compound; symmetry; case; theory; remark; result
orthorhombic Cr2Ge; Pnma, #62; -; DFT-r2SCAN; -; "mass density 6.69 g/cc; energy above the lowest-energy combination of other phases -7 meV per atom; cohesive energy per atom 3.63 eV atom⁻¹; DOS at EF 0.43 per eV per atom"
monoclinic ZnLa2O4; P21/c, #14; spin polarization neglected; r²SCAN+rVV10; -; "mass density 6.38 g/cc; cohesive energy per atom 6.16 eV atom⁻¹"
rhombohedral CdBaPF; R-3m, #166; (0001) face; DFT-r2SCAN; -; ionization potential (IP) 2.9 eV
monoclinic Ti3ScN5; Cm, #8; -; DFT-r2SCAN; -; "mass density 4.18 g/cc; energy above the lowest-energy combination of other phases 79 meV per atom; cohesive energy per atom 6.40 eV atom⁻¹"
trigonal TaGaPtTe5; P-3m1, #164; -; r²SCAN+rVV10; -; "mass density 8.09 g/cc; energy above the lowest-energy combination of other phases 61 meV per atom; cohesive energy per atom 4.12 eV atom⁻¹; DOS at EF 0.27 per eV per atom"
orthorhombic Fe2MgSr; Immm, #71; -; DFT-r2SCAN; the magnetic order is undecided; net magnetic moment μ 1.4 μ_B/atom
rhombohedral In2CaSb2; R-3m, #166; start: HSE06; G0W0 from HSE06 with spin-orbit coupling; -; "G₀W₀ margin of the topological class 0.35 eV; E_inv (G0W0, negative for inverted bands) 0.35 eV; lasting inversion energy E_inv at the G_0W_0 level 0.35 eV"
monoclinic Sc3S4; C2/m, #12; -; DFT-r2SCAN; -; "mass density 3.10 g/cc; energy above the lowest-energy combination of other phases -12 meV per atom; cohesive energy per atom 5.63 eV atom⁻¹; DOS at EF 0.30 per eV per atom"
monoclinic CaBa3GeN4; P21/c, #14; -; DFT-r2SCAN; -; "mass density 5.56 g/cc; energy above the lowest-energy combination of other phases 73 meV per atom; cohesive energy per atom 4.18 eV atom⁻¹"
orthorhombic Rh2PtBiO6; Cmmm, #65; -; DFT-HSE06; -; "B (HSE06) 224 GPa; HSE06 shear modulus G 92 GPa; E (HSE06) 242 GPa"
monoclinic NiSiB2O6; C2/c, #15; double counting: following, bands: pbesol, kelvin: 600; PBEsol+DMFT at 600 K; -; share of the density of states projected onto magnetic ions at the poorer gap edge in dynamical mean-field theory (0 if there is no gap or a wide band sets it) 85 %
trigonal FeMn2V3; P-3m1, #164; -; DFT-r2SCAN; -; formation energy per atom -0.2 eV atom⁻¹
orthorhombic AlMn3As3; Pnma, #62; -; r²SCAN+rVV10; -; theoretical bandgap 0.1 eV
triclinic MnHg2F6; P-1, #2; -; r²SCAN+U+rVV10; -; formation energy per atom -2.1 eV atom⁻¹
tetragonal PtNi4Co3; P4/mmm, #123; -; DFT (LDA); -; cell volume per atom 11 Å3/atom
orthorhombic Sn2Nb2Zr3Ge; Ima2, #46; -; DFT-r2SCAN; -; formation energy per atom -0.6 eV atom⁻¹